Calculations on an aluminum-for-gallium substitution neighboring interstitial hydrogen in hexagonal GaN (charge -1, Cs symmetry, atom: the defect's Al, with 1 H and 4 N as neighbours) with r2SCAN yield a single-atom (Einstein) wavenumber (stiffest axis, with all other atoms held) of 459 cm-1, a single-atom (Einstein) wavenumber (middle axis, with all other atoms held) of 447 cm-1 and a single-atom (Einstein) wavenumber (softest axis, with all other atoms held) of 398 cm-1.

With CCSD(T)//PBE0-D3(BJ), we obtain for the gas-phase reaction Ga(NEt2)3 + H2O → Ga(NEt2)2(OH) + HNEt2 (remark: not checked against measurements) a reaction enthalpy at 298 K of -23.6 kJ/mol.

Calculations on a surface Si atom (bonded to 3 Si, and to C of the adsorbate; 0.5 Å below the adsorbate-free surface's top heavy atom) beside reacted Mo(CO)6 (split into C5MoO5 (on Si) and CO (on Si)) on clean (100) surface of silicon with p(2×2) ordering of buckled dimers (coverage 0.85 per nm²) with r²SCAN on r²SCAN+rVV10 geometries (remark: other products may be lower) yield a Bader charge of Si (ground state) of 0.17 e and a Bader charge of Si (with the core hole, counting its charge) of -0.37 e.

With r²SCAN+rVV10, we obtain for cubic rocksalt (B1) Al0.67Sc0.33N with magnesium and titanium substituting 2.08% and 2.08% of the cations, respectively (stress-free, one quasi-random Al30Sc16TiMgN48 cell) a volume per cation site of 18.81 Å³.

With r2SCAN, we obtain for H at a vacancy trap on the C sublattice of VC (space group Fm-3m, No. 225) (H next to 6 V) (remark: run without spin, though r2SCAN would give the crystal moments) a vibrational energy ħω of H in the fixed host (lowest of three modes) of 90 meV, a vibrational energy ħω of H in the fixed host (middle of three modes) of 90 meV and a vibrational energy ħω of H in the fixed host (highest of three modes) of 90 meV.

Calculations on Ru migration by the interstitial mechanism in Ta (space group Im-3m) with r2SCAN (remark: not checked against measurements; a lower path may be missing) yield a solution energy at the highest saddle (against bulk Ru) of 3.25 eV.

With r²SCAN+rVV10//rev-vdW-DF2, we obtain for atomic H adsorbed on Ir(111) precovered with 5.8 I per nm² (1.03 nm² cell) (remark: the same calculation in rev-vdW-DF2 missed its lab check on clean surfaces) a formation energy (against H2(g)) of -0.60 eV and a change in adsorption energy from the clean surface (positive if weaker) of 0.02 eV.

With RPBE//r²SCAN+rVV10, we obtain for the reaction O-Hf(NEtMe)3* + O → O-Hf(NEtMe)2(NMeCHMe)* + OH (hydrogen abstraction by a radical; following O-H* + Hf(NEtMe)4 → O-Hf(NEtMe)3* + HNEtMe; the grafted Hf is bonded to one O and one OH of the surface) on alpha-cristobalite SiO2 (101) surface, single silanol coverage 4.9 /nm² (1.63 nm² cell) (remark: not checked against measurements) a reaction energy (from the separated reactants to the separated products) of -0.83 eV.

Calculations on AlHF2 adsorbed on Mo(110) with r²SCAN+rVV10//rev-vdW-DF2 (remark: the same calculation in rev-vdW-DF2 missed its lab check on binding energies; a bond is so stretched that an adsorbate may be little more than its pieces) yield a harmonic free energy of adsorption at 10 Pa (200 °C) of -1.58 eV, a harmonic free energy of adsorption at 10 Pa (300 °C) of -1.33 eV and a harmonic free energy of adsorption at 10 Pa (400 °C) of -1.09 eV.

Calculations on an interstitial O2 molecule in a-GaZnO with Ga:Zn = 1:5 (charge -1, as a superoxide ion, with O bonded to Ga at 2.17 Å, Zn at 2.27 Å, and O bonded to Ga at 2.09 Å, Zn at 2.22 Å) with r2SCAN (remark: a learned potential made the glass) yield a O-O bond length of 1.330 Å, a highest harmonic wavenumber of the defect's atoms, with the host held of 1114 cm-1 and a mean Bader charge of that O of -0.43 e.

Calculations on the gas-phase dissociative ionization e⁻ + SiH3(CH2Ph) → SiH3⁺ + CH2Ph + 2 e⁻ with B2GP-PLYP-D3(BJ)//ωB97X-D3(BJ) (remark: not checked against measurements; spin-contaminated) yield a thermochemical threshold energy at 0 K of 11.32 eV.

Calculations on Si on the Al site at the 180° domain boundary on the (10-10) plane in wurtzite AlN (the zigzag inversion boundary IDB*, at +2% biaxial strain across the polar axis, charge +1, one defect per 93 Å² of wall, wall moving held flat) with PBEsol on r²SCAN+rVV10 geometries (remark: not checked against measurements; uncorrected for its images' field, which can attract the wall) yield a barrier for the wall to step through the defect (easier direction) of 2.737 eV, a barrier for the wall to step through the defect (harder direction) of 2.878 eV, a highest overall climb for the wall to pass the defect (easier direction) of 2.803 eV and a highest overall climb for the wall to pass the defect (harder direction) of 2.878 eV.